formula	space group	method	average volume per atom [Å3/atom]
MgCd2Se2Te	Imm2, No. 44	r2SCAN	30.1
Sc2ZrPd3	P4/mmm, No. 123	LDA	17.1